DFT results

r2SCAN molecular dynamics gives one impact of a neutral 8 eV He atom on clean (100)-oriented tungsten surface (incident along the normal, on a line that passes 0.93 Å from W at the top and 1.44 Å from W 1.5 Å below the top, slab at 0 K) (remark: one trajectory, not a mean) a peak depth of the impinging He relative to the slab's highest atom (negative on the vacuum side) of -0.62 Å, a minimum over time of the distance from the projectile to the nearest W atom of 1.35 Å and a highest single-atom tungsten recoil energy in the target of 0.24 eV.